formula & symmetry & theory & heat of formation [eV/atom] & expt. \\
\hline
AgNbMoO$_6$ & P1, No. 1 & PBE0 & -1.91 & - \\
TiPt$_3$ & I4/mmm, No. 139 & r²SCAN & -0.91 & - \\
Zr$_4$CON$_2$ & R-3m, No. 166 & r²SCAN & -1.88 & - \\
RbTl$_2$Cr$_3$O$_{12}$ & C2/m, No. 12 & r²SCAN & -1.63 & - \\
TaRh$_2$Zn & Fm-3m, No. 225 & r²SCAN & -0.60 & - \\
K3NaCl4 & P4/mbm & r²SCAN & -2.17 & - \\
ScTa$_3$O$_6$ & P6$_3$22, No. 182 & r²SCAN & -2.92 & - \\
NbAu$_2$ & Immm, No. 71 & r²SCAN & -0.12 & - \\
C$_2$H & P-3m1, No. 164 & r²SCAN & -0.04 & - \\
SrS$_3$ & P-42$_1$m, No. 113 & HSE06+D3 & -1.26 & - \\
Rb$_2$K$_5$CaH$_4$ & P4/mmm, No. 123 & r²SCAN & -0.22 & - \\
SnGeOs2S2 & Pm & r²SCAN & -0.24 & - \\
GaPH$_2$Cl$_2$ & Imm2, No. 44 & r²SCAN+D4 & -0.73 & - \\
BeNiN & P-6m2 & r²SCAN & -0.47 & - \\
NaCaTi$_2$VSiO$_{10}$ & C2, No. 5 & r²SCAN & -3.06 & - \\
LiScTe$_2$ & P-3m1, No. 164 & r²SCAN+rVV10 & -1.40 & - \\
Be$_5$Al$_3$B$_4$ & I-42m, No. 121 & r²SCAN & -0.06 & - \\
CaAlSn & P-6m2, No. 187 & r²SCAN & -0.45 & - \\
AsTeBr & C2/m & r²SCAN+rVV10 & -0.23 & - \\
LiBrO$_3$·H$_2$O & P1, No. 1 & rev-vdW-DF2 & -0.80 & - \\
Y$_2$O$_2$Se & P-3m1, No. 164 & r²SCAN & -3.42 & - \\
LiTaSiO$_5$ & P2$_1$/c, No. 14 & r²SCAN+rVV10 & -3.01 & - \\
Na$_2$Mo$_2$O$_7$ & P2$_1$, No. 4 & r²SCAN+rVV10 & -2.19 & Na2Mo2O7 (Cmce): formation enthalpy = -2245.1 kJ/mol (298 K) \\
La$_3$CuAl$_3$Ge$_2$ & P-62m, No. 189 & PBEsol & -0.62 & - \\
Ge$_2$Sb$_2$Se$_5$ & P-3m1, No. 164 & optB86b-vdW & -0.23 & - \\
UTiV$_2$O$_{10}$ & Fddd, No. 70 & r²SCAN & -2.90 & - \\
LiScS2 & R-3m & r²SCAN & -2.03 & - \\
Cs$_4$SnSiP$_4$ & I222, No. 23 & r²SCAN & -0.55 & - \\
Na$_8$OF$_3$ & R-3m, No. 166 & PBE & -1.58 & - \\
Sr$_2$Os$_3$B$_5$ & C2, No. 5 & r²SCAN & -0.38 & - \\
cubic perovskite cesium cadmium fluoride & Pm$\bar{3}$m & r²SCAN & -2.73 & - \\
Na4Ti4SnO12 & P3 & r²SCAN & -2.74 & - \\